Simulation summary

When a Cl atom (in BCl2; bonded to B; Cl-B 1.84 Å) of reacted BCl3 (split into BCl2 (on O) and Cl (on Al)) on amorphous Al$_2$O$_3$ with a surface fluorine density of 7.2 nm⁻² (at a coverage of 0.90/nm²) is calculated with r2SCAN on r2SCAN+rVV10 geometries (remark: one small patch, and a learned potential made the glass; the surface is metastable, as it has a lower form; other products may be lower), the ground-state QTAIM charge of Cl is -0.72 e, the Bader charge on core-ionised Cl, counting the hole's positive charge is 0.02 e and the increase in the adsorbate's Bader electron population with the core hole (an overestimate of the charge transfer) is 0.14.